First-principles data

Calculations on rhombohedral LaO6RuSr2 [R-3, No. 148] with GGA-PBE yield a magnetization M of 0.3 Bohr magnetons per atom.
With GGA-PBEsol, we obtain for Sn$_{4}$PbGe$_{3}$ [Pm] ([010], [001] shear strain component = +0.75%) an average nearest-neighbor distance of 2.620 Å, a distance from germanium to the closest atom in its first coordination shell of 2.483 Å and a first-shell Ge bond distance (max.) of 2.704 Å.
Calculations on K$_{4}$NaAgCl$_{6}$ [Cmmm] ([010], [001] shear strain component = +3.38%) with GGA-PBE yield an E$_{strain}$ of 0.737 meV atom⁻¹ and a shearing stress (τ) of 0.240 GPa.
Calculations on Rb2PtSi2 [P-3m1] with PET-OMat-S (machine-learned potential) yield a V/N of 42 A^3/atom.
With AM05, we obtain for HfNiGeSi [Pmn2$_{1}$] ((010) in-plane biaxial strain of +2.4%) a calculated energy gap of 0.0 eV.
Calculations on ZrHfGeN [R3m] (+3% strain along [0001], no Poisson relaxation) with PET-OMat-S (machine-learned potential) yield an E$_{strain}$ of 8.433 meV atom⁻¹ and a uniaxial stress (tension positive) of 5.507 GPa.
Calculations on Cd$_{2}$HgS$_{3}$ [Imm2] with Stillinger-Weber (force field) yield a V/N of 25 A^3/atom.
Calculations on Hf3Si3N8 [R-3m] with PET-MAD-S 1.6 (machine-learned potential) yield a shear modulus (VRH average) of 159.2 GPa, a Hill-averaged Young's modulus of 394.9 GPa, an elastic stiffness constant C$_{11}$ of 476.6 GPa, an elastic stiffness constant C$_{12}$ of 145.2 GPa, an elastic stiffness constant C$_{13}$ of 126.7 GPa and an elastic stiffness constant C$_{33}$ of 534.4 GPa.
With PET-OMat-S (machine-learned potential), we obtain for ordered W$_{0.5}$Mo$_{0.5}$Si$_{2}$ [P4/mmm] ([110] axis strained uniaxially by -1%) a V/N of 14 A^3/atom.
With PET-OMat-S (machine-learned potential), we obtain for magnesium silicon arsenide [Pna2$_{1}$] a bulk modulus B$_{0}$ of 57 GPa.
With GGA-PBE, we obtain for ordered Zr$_{0.5}$Ti$_{0.5}$C [P4/mmm] a bulk modulus B$_{0}$ of 228 GPa.
With WC, we obtain for Co$_{2}$AgCu [P-6m2] (in the unit cell of Co$_{2}$AgAl) an electronic DOS in a window of about ±0.2 eV centered on the Fermi energy of 1.117 states/eV per atom, an average v$_{F}$ of 2.804 10⁵ m/s, a DOS spin polarization near E$_{F}$ of -71.38 % and a maximum local spin moment of 1.748 Bohr magnetons.